- low-cristobalite SiO2 (101) facet terminated by single silanols at 4.9/nm², C atom (in C2F3O2; bonded to 3 F and C) of the adsorbed product of the step OH* + CF3COOH → O2CCF3* + H2O, coverage 0.61 per nm²: r2SCAN ΔSCF on r2SCAN+rVV10 geometries (remark: not checked against measurements; the product may have lower forms) core-level C 1s binding-energy shift (relative to C bonded to 3 F and C in gaseous CF3COOH) -0.65 eV, initial-state part of the C 1s shift (relative to C bonded to 3 F and C in gaseous CF3COOH) 0.11 eV, final-state (screening) part of the C 1s shift (relative to C bonded to 3 F and C in gaseous CF3COOH) -0.76 eV